{"formula": "H-saturated Si(100)-2×1 (two H per dimer, one on each Si)", "case": "reaction Si-H* + Ti(NMe2)4 → Si-NMe2* + TiH(NMe2)3 (ligand's swap with surface hydrogen), 1.18 nm² cell", "xc": "HSE06-D3(BJ)//r2SCAN+rVV10 with a ωB97M-V cluster correction", "remark": "not checked against measurements", "E(TS) − E(adsorbed reactants) [eV]": 0.97, "transition state energy E_TS referenced to the non-interacting reactants [eV]": 0.24, "E(TS) − E(adsorbed products) [eV]": 0.64, "overall kinetic barrier (largest E_later − E_earlier over all pairs of states, counting desorption) [eV]": 1.05}
{"formula": "orthorhombic iridium silicide (IrSi)", "sg": "Pnma", "case": "vacancy-mediated migration of Na, on Si's site, paired with a vacancy of Si, axes b < a < c", "xc": "RPBE on r2SCAN geometries", "remark": "not checked against measurements; may not be converged with the cell's size; the host rearranges differently round the pair and the lone vacancy", "impurity–vacancy binding energy (positive if attractive) [eV]": 1.11}
{"formula": "structurally distorted (100)-oriented cubic TaN with a bare surface", "case": "C atom (bonded to H and 2 C, and to Ta of the surface; C-C 1.52 Å, C-surface Ta 2.27 Å) of intact adsorbed Ru(EtCp)2, coverage 0.65 per nm²", "xc": "RPBE ΔSCF on r2SCAN+rVV10 geometries", "remark": "its lab check passed, but had no case like this; the thin slab distorts; the surface is metastable, as it has a lower form; a lower magnetic state wasn't used; partly dissociated, with a bond stretched by over 18%; the slab is probably too thin, so it may be 0.4 eV off; a bond of the surface opens", "C 1s binding energy (referenced to the Fermi level, calibrated to one measured line) [eV]": 283.72}
{"formula": "rock-salt MgO", "case": "F_{O}–Na_{Mg} complex, charge 0, atom: Na with 5 O at 2.19 to 2.21 Å and 1 F at 2.22 Å, part of the defect", "xc": "r2SCAN ΔSCF", "remark": "such values missed their lab check, which had only other elements", "Na 1s binding energy minus that of sodium substituting for magnesium in charge state -1 [eV]": 0.86, "initial-state component of the Na 1s XPS chemical shift, referenced to sodium substituting for magnesium in the -1 charge state [eV]": 0.81, "final-state screening term in ΔE_B(Na 1s) relative to Na_Mg(q = -1) [eV]": 0.05}